Calculated properties

| compound | system | theory | remark | result |
|---|---|---|---|---|
| amorphous In-Ga oxide (In:Ga = 1:5) | Ga atom (bonded to 5 O; 3.33 Å from the defect) at an O vacancy (charge +2; the missing O was bonded to 1 In and 2 Ga; nearest metals Ga at 2.2 Å, Ga at 2.4 Å, Ga at 2.8 Å, Ga at 2.8 Å and In at 2.9 Å) | r²SCAN | such values missed their lab check; a learned potential made the glass | ⁷¹Ga NMR quadrupolar coupling parameter C_Q -22.2 MHz; EFG tensor asymmetry 0.84 |
| Ga-Zn-O in the amorphous phase (Ga:Zn at. ratio 5:1) | Ga atom (bonded to 4 O; 2.70 Å from the defect) at interstitial H (charge +1; as a hydroxyl; nearest metals Ga at 2.3 Å, Ga at 2.4 Å, Ga at 2.7 Å, Ga at 2.9 Å and Ga at 3.0 Å) | r²SCAN | such values missed their lab check; a learned potential made the glass; the sign means little, as η is near 1 | ⁷¹Ga NMR quadrupolar coupling parameter C_Q 12.4 MHz; EFG tensor asymmetry 0.96 |
| amorphous indium gallium zinc oxide with an atomic ratio of In:Ga:Zn = 1:4:1 | Ga atom (bonded to 4 O; 2.89 Å from the defect) at an O vacancy holding two H (charge 0; as two H on metals; the missing O was bonded to 1 In, 1 Ga and 1 Zn; nearest metals Ga at 1.7 Å, Zn at 2.1 Å, In at 2.3 Å, Ga at 3.3 Å and Ga at 3.7 Å) | HSE06 on r2SCAN geometries | such values missed their lab check; a learned potential made the glass | ⁷¹Ga NMR quadrupolar coupling parameter C_Q 17.8 MHz |
| Ga-Zn-O in the amorphous phase (Ga:Zn at. ratio 1:1) | Ga atom (bonded to 5 O; 3.49 Å from the defect) at an O vacancy holding two H (charge +2; as one H on metal and a hydroxyl; the missing O was bonded to 2 Ga and 1 Zn; nearest metals Ga at 1.5 Å, Zn at 2.4 Å, Ga at 2.5 Å, Zn at 3.1 Å and Zn at 3.3 Å) | HSE06 on r2SCAN geometries | such values missed their lab check; a learned potential made the glass | ⁷¹Ga NMR quadrupolar coupling parameter C_Q 8.2 MHz |
| In-Ga-O in the amorphous phase (In:Ga at. ratio 1:2) | Ga atom (bonded to 5 O; 3.66 Å from the defect) at an O vacancy holding one H (charge -1; as H on metal; the missing O was bonded to 3 In and 1 Ga; nearest metals Ga at 1.8 Å, In at 2.2 Å, In at 2.4 Å, In at 2.7 Å and Ga at 2.8 Å) | r²SCAN | such values missed their lab check; a learned potential made the glass; metals trap two of the electrons, and in HSE06 such forms are almost never as stable as charge +1; includes a lasting rearrangement of the glass; the sign means little, as η is near 1 | ⁷¹Ga NMR quadrupolar coupling parameter C_Q 8.4 MHz; EFG tensor asymmetry 0.96 |
| Ga-Zn-O in the amorphous phase (Ga:Zn at. ratio 1:2) | Ga atom (bonded to 6 O; 3.99 Å from the defect) at an O vacancy holding one H (charge +1; as H on metal; the missing O was bonded to 2 Ga and 1 Zn; nearest metals Zn at 1.9 Å, Ga at 2.0 Å, Ga at 2.4 Å, Zn at 3.2 Å and Ga at 3.3 Å) | HSE06 on r2SCAN geometries | such values missed their lab check; a learned potential made the glass | ⁷¹Ga NMR quadrupolar coupling parameter C_Q -20.2 MHz |
| amorphous indium gallium zinc oxide with an atomic ratio of In:Ga:Zn = 1:2:1 | Ga atom (bonded to 5 O; 3.52 Å from the defect) at an O vacancy holding one H (charge -1; as H on metal; the missing O was bonded to 1 In and 2 Zn; nearest metals Zn at 1.7 Å, Zn at 1.9 Å, In at 2.3 Å, Ga at 3.3 Å and Ga at 3.7 Å) | LAK on r2SCAN geometries | such values missed their lab check; a learned potential made the glass; metals trap two of the electrons, and in HSE06 such forms are almost never as stable as charge +1 | ⁷¹Ga NMR quadrupolar coupling parameter C_Q 11.4 MHz |
| non-crystalline Ga2O3 | Ga atom (bonded to 5 O at 1.90 to 2.02 Å), defect-free, quenched sample 6 | HSE06 on r2SCAN geometries | such values missed their lab check; a learned potential made the glass; the sign means little, as η is near 1 | ⁷¹Ga NMR quadrupolar coupling parameter C_Q -19.0 MHz |
| Ga-Zn-O in the amorphous phase (Ga:Zn at. ratio 2:1) | Ga atom (bonded to 4 O; 3.09 Å from the defect) at an O vacancy (charge +2; the missing O was bonded to 2 Ga and 1 Zn; nearest metals Ga at 2.1 Å, Zn at 2.1 Å, Ga at 2.5 Å, Zn at 2.8 Å and Ga at 3.1 Å) | HSE06 on r2SCAN geometries | such values missed their lab check; a learned potential made the glass; includes a lasting rearrangement of the glass | ⁷¹Ga NMR quadrupolar coupling parameter C_Q 25.1 MHz |
| amorphous In-Ga oxide (In:Ga = 1:1) | Ga atom (bonded to 5 O; to 4 O without the defect; 3.20 Å from the defect) at an O vacancy (charge +2; the missing O was bonded to 1 In and 2 Ga; nearest metals Ga at 1.8 Å, In at 1.9 Å, Ga at 2.9 Å, Ga at 3.2 Å and In at 3.7 Å) | r²SCAN | such values missed their lab check; a learned potential made the glass | ⁷¹Ga NMR quadrupolar coupling parameter C_Q 14.8 MHz; EFG tensor asymmetry 0.31 |